Calculated properties

According to PBEsol, RePt8 in I4/mmm has a formation energy per atom of -0.06 eV atom⁻¹. According to r2SCAN, Sc6TeO12 in R-3 has a calculated energy gap of 4.31 eV. According to SevenNet-0+D3(BJ) (machine-learned potential), trigonal HfPtS4 in P-3m1 (ε_biax = +1% in the (0001) plane) (remark: without LO-TO splitting) has a top zone-centre optical mode of 341 cm-1. At the LDA level, trigonal ordered In0.25Ga0.75P in P3m1 (ε_biax = -3.6% in the (10-10) plane) shows a calculated energy gap of 0.37 eV.